Formula, Symmetry, System, Theory, Work function [eV]
Cs2Na2As, #166, (0001) surface, r2SCAN+rVV10, 2.42
TiV4W, #216, (1 0 0) surface, r²SCAN, 3.69
Hf5Ge4, #62, (0 2 1) surface, r²SCAN, 4.06
Zr3InN, #221, (1 1 1) surface, r²SCAN, 4.37
Cu3Au-type ScPt3, -, (1 1 0) surface, GGA-PBEsol, 4.58
ScGe (scandium monogermanide), #63, (0 1 0) surface, r2SCAN+rVV10, 2.85
La3SiN, Pnma, (100) surface, r²SCAN, 2.43
Sc3TaRu4, I4/mmm, (116) surface, r²SCAN, 3.87